First-principles data

Ba4Hg2Te3 [P-3m1]
functional: r2SCAN+rVV10
volume per atom: 39.7 Å³/atom

Rb3LuF6 [C2/c]
functional: r²SCAN
volume per atom: 20.4 Å³/atom

La3Pt4Ge16 [I4/mmm]
functional: r²SCAN
volume per atom: 20.3 Å³/atom

YNiZn [P-62m]
functional: r²SCAN
volume per atom: 17.6 Å³/atom

NaMg2RhPd2 [P4/mmm]
functional: GGA-PBEsol
volume per atom: 16.0 Å³/atom

ScB3C3 [P6_3/mcm]
functional: r2SCAN+rVV10
volume per atom: 10.2 Å³/atom

HgCdSiTe4 [P-421m]
functional: r²SCAN
volume per atom: 34.8 Å³/atom

Y3C4Cl2 [C2/m]
functional: r2SCAN+rVV10
volume per atom: 17.8 Å³/atom